According to HSE06, K2Na2OSe [P4mm] has a theoretical VBM–CBM gap of 2.83 eV.